Measurements on Mo (Im-3m) find a bulk modulus of 272.5 GPa (298 K, isothermal). With r2SCAN+D3, we obtain for body-centered cubic molybdenum a bulk modulus of 282 GPa.